Computed values

OH-terminated amorphous Al₂O₃ (7.2 OH nm⁻²), MoO2Cl2 adsorbed on a full inhibitor layer of hexamethyldisilazane (bound by SiMe3(NHSiMe3) + H* → SiC3H9* + SiC3H11N; 2.7 per nm²), less one molecule per cell,, surface cell area 1.11 nm² / HSE06-D3(BJ)//r²SCAN+rVV10 (remark: not checked against measurements; one patch of a glass that a learned potential made; the slab has a lower form) / molecular E_ads, negative for exothermic adsorption: -1.26 eV
bare Cu(111), 1,3-diisopropylimidazol-2-ylidene adsorbed, 1.48 nm² cell, gas at 10 Pa / transition-state theory on r²SCAN+rVV10 / log₁₀ of the equilibrium fractional surface coverage of the undissociated molecule at 250 °C, reactions excluded: 0.0